[DFT (r2SCAN)] Ga3Pt2Sc3 (10-10) (space group P-62m, No. 189), 18.3 Å thick: density of states within about 0.2 eV of the Fermi level = 0.533 states/eV per atom
[hybrid DFT (HSE06)] NiRh4Ca2B4 (space group Fmmm, No. 69), Zr substituting for Ca, substitution level 1/8: density of states within about 0.4 eV of the Fermi level = 0.166 states/eV per atom
[BEEF-vdW] Mg3N2 (space group Ia-3), Na substituting for Mg, 1 in 24 (remark: doubtful: it includes the strain energy of another functional's geometry): substitution energy = 3.02 eV
[DFT (r2SCAN)] Cu3Ag2Co (10-10) (space group P-3m1, No. 164), 9.2 Å thick: density of states within about 0.2 eV of the Fermi level = 0.409 states/eV per atom, spin polarisation near the Fermi level = -29.19 %, largest spin moment on one atom = 2.011 μB
[DFT (r2SCAN)] InSc2N (10-10) (space group P63/mmc, No. 194), 14.0 Å thick: work function = 3.40 eV
[r2SCAN+rVV10] Bi2CaO6 (space group P-31m, No. 162), Y substituting for Ca, substitution level 1/6: theoretical widest gap near the Fermi level = 1.484 eV, theoretical gap between filled and empty levels = 0.000 eV
[DFT (r2SCAN)] Al3CrLa2 (space group P63/mmc, No. 194), Mo substituting for Cr, substitution level 1/6: density of states within about 0.4 eV of the Fermi level = 0.593 states/eV per atom, spin polarisation near the Fermi level = -3.90 %, net spin moment of the cell = 15.39 μB, largest spin moment on one atom = 3.704 μB
[HSE06+D3] ZrSSe (space group P2/m, No. 10), atomically thin sheet, 3 monolayers: mean distance to the nearest neighbour = 2.598 Å, height between the outermost atoms = 15.67 Å, mean spacing of the layers = 6.226 Å
[HISS] In2Pd9Y (space group P4/mmm, No. 123): density of states within about 0.4 eV of the Fermi level = 0.329 states/eV per atom
[DFT (LDA)] Pd2HfSi2 (100) (space group I4/mmm, No. 139), 7.8 Å thick: work function = 4.94 eV
[HSE12s] MgGa2Al2 (space group I4/mmm), neutral Mg-on-Al antisite, 45-atom cell (remark: doubtful): density of states within about 0.4 eV of the Fermi level = 0.242 states/eV per atom
[MS1] rock salt magnesium telluride: median energy of the optical transitions = 4.715 eV
[DFT (LDA)] SnZnCs2Te4 (100) (space group I-42m, No. 121), 9.0 Å thick: ionization energy = 5.38 eV
[DFT (PBEsol)] Li2ScMnSe4 (space group P2/m), Bi substituting for Se (next to 3 Li, 2 Mn and 1 Sc), 1 in 16: density of states within about 0.4 eV of the Fermi level = 0.241 states/eV per atom, spin polarisation near the Fermi level = 54.99 %, net spin moment of the cell = 15.05 μB, largest spin moment on one atom = 3.967 μB
[DFT (r2SCAN)] Pd9NbHf2 (space group P4/mmm, No. 123), Mo substituting for Hf, substitution level 1/4: lattice constant a = 3.960 Å, lattice constant c = 11.92 Å, mean distance from the doped site to its 12 nearest neighbours = 2.819 Å, change in volume per atom = -0.374 %
[BEEF-vdW] molybdenum (space group Im-3m, No. 229), substitutional Na, substitution level 1/32 (remark: doubtful): substitution energy = 3.08 eV
[DFT (r2SCAN)] Hf3Ca2O8 (space group C2/m, No. 12): shortest distance between two atoms = 2.023 Å
[r2SCAN+SOC] Pd6Y2B (space group P4/mmm, No. 123), neutral vacancy on the Pd sublattice (14-fold site), 36-atom supercell, referenced to the pure elements (remark: doubtful: it includes the strain energy of another functional's geometry): formation energy = 0.91 eV
[DFT (r2SCAN)] Rh4CoGa5 (space group P4/mmm) (remark: doubtful): shear modulus (Hill average) = 81.57 GPa, Young's modulus (Hill average) = 215.1 GPa, elastic constant C11 = 305.3 GPa, elastic constant C12 = 143.8 GPa, elastic constant C13 = 152.5 GPa, elastic constant C33 = 267.8 GPa
[DFT (PBEsol)] Co2FeSi2 (space group Pmma, No. 51): density of states within about 0.4 eV of the Fermi level = 0.768 states/eV per atom, spin polarisation near the Fermi level = -31.12 %, largest spin moment on one atom = 1.986 μB
[MACE-MPA-0 (machine-learned potential)] ZrV3C4 (space group R-3m), neutral V vacancy (site 1 of 2), 32-atom cell, from the pure elements: formation energy = 5.59 eV
[DFT (r2SCAN)] BaGeP2 (space group I-42d): electron effective mass = 0.36 electron masses
[HISS] Ni5Pt2Co2 (001) (space group C2/m, No. 12), 10.8 Å thick: density of states within about 0.2 eV of the Fermi level = 0.192 states/eV per atom, spin polarisation near the Fermi level = -11.16 %, largest spin moment on one atom = 2.518 μB
[rVV10] 1T-vanadium diselenide, La substituting for vanadium, substitution level 1/9: density of states within about 0.4 eV of the Fermi level = 0.685 states/eV per atom, spin polarisation near the Fermi level = 51.96 %, net spin moment of the cell = 7.468 μB, largest spin moment on one atom = 1.300 μB